non-crystalline In-Ga oxide of metal composition In:Ga = 2:1, O atom (bonded to 3 In; 3.31 Å from the defect) at an O vacancy holding one H (charge +1; as H on metal; the missing O was bonded to 1 In and 2 Ga; nearest metals In at 1.6 Å, Ga at 1.9 Å, Ga at 3.2 Å, In at 3.2 Å and Ga at 3.3 Å) by DFT-r2SCAN (remark: such values missed their lab check; a learned potential made the glass; includes a lasting rearrangement of the glass) => ¹⁷O NMR quadrupolar coupling parameter C_Q 5.22 MHz, electric field gradient asymmetry parameter 0.36
non-crystalline In-Zn oxide of metal composition In:Zn = 5:1, O atom (bonded to 2 In and 1 Zn; to 2 In and 2 Zn without the defect; 2.81 Å from the defect) at interstitial H (charge -1; as a hydroxyl; nearest metals In at 2.4 Å, In at 2.7 Å, In at 2.8 Å, In at 2.8 Å and Zn at 3.2 Å) by DFT-r2SCAN (remark: such values missed their lab check; a learned potential made the glass; it may ionize in a larger cell; metals trap two of the electrons, and in HSE06 such forms are almost never as stable as charge +1; includes a lasting rearrangement of the glass) => ¹⁷O NMR quadrupolar coupling parameter C_Q 3.35 MHz, electric field gradient asymmetry parameter 0.68